Computed values

| compound | case | functional | remark | quadrupole coupling C_Q of ⁶⁷Zn [MHz] | field-gradient asymmetry η |
|---|---|---|---|---|---|
| amorphous phase of InGaZnO4 (3 K/ps quench) | Zn atom (bonded to 4 O; 2.44 Å from the defect) at interstitial H (charge +1; as a hydroxyl; nearest metals Zn at 2.4 Å, Zn at 2.4 Å, In at 2.6 Å, Zn at 2.7 Å and In at 2.9 Å) | r²SCAN | such values missed their lab check; a learned potential made the glass | -16.6 | 0.51 |